{"compound": "SmCoSi", "space_group": "P4/nmm", "method": "r2SCAN", "remark": "4f moments left out", "net magnetic moment μ [μ_B/atom]": 0.00}
{"compound": "HfNiAg", "space_group": "I4mm, tetragonal", "method": "r2SCAN", "net magnetic moment μ [μ_B/atom]": 0.00}
{"compound": "ZrOTe", "space_group": "P4/nmm, tetragonal", "method": "r2SCAN", "net magnetic moment μ [μ_B/atom]": 0.00}
{"compound": "HfV2O6", "space_group": "P42/mnm, tetragonal", "method": "r2SCAN+U", "net magnetic moment μ [μ_B/atom]": 0.22}
{"compound": "Zr2Nb2Rh", "space_group": "I4/mmm, tetragonal", "method": "r2SCAN", "net magnetic moment μ [μ_B/atom]": 0.00}
{"compound": "TaFePt6", "space_group": "P4/mmm, tetragonal", "method": "r2SCAN", "net magnetic moment μ [μ_B/atom]": 0.00}
{"compound": "SrLaMgTaO6", "space_group": "Pc, monoclinic", "method": "r2SCAN", "net magnetic moment μ [μ_B/atom]": 0.00}
{"compound": "LiMoS2", "space_group": "P-1", "method": "r2SCAN+rVV10", "net magnetic moment μ [μ_B/atom]": 0.00}
{"compound": "Tb2RhAl3", "space_group": "R-3m, rhombohedral", "method": "r2SCAN", "remark": "4f moments left out", "net magnetic moment μ [μ_B/atom]": 0.00}
{"compound": "Pr2Ti2O5S2", "space_group": "I4/mmm", "method": "r2SCANh", "remark": "4f moments left out", "net magnetic moment μ [μ_B/atom]": 0.00}
{"compound": "Mn3(AsO4)2", "space_group": "I-4", "method": "r2SCAN+U", "net magnetic moment μ [μ_B/atom]": 0.13}
{"compound": "MgIrSb", "space_group": "F-43m", "method": "r2SCAN", "net magnetic moment μ [μ_B/atom]": 0.00}